Calculated properties

r2SCAN meta-GGA run on ReTiSi (space group P-62m, hexagonal) finished: formation energy = -0.79 eV/atom
r2SCAN meta-GGA run on YSbO4 (space group P-1, triclinic), (10-2) surface finished: surface energy = 1.39 J/m2
r2SCAN0 run on Sr2Ge3O8 (space group P21/c, monoclinic) finished: formation energy = -2.35 eV/atom
r2SCAN meta-GGA run on Mg6SiO8 (space group Fm-3m, cubic) finished: calculated least direct gap = 5.88 eV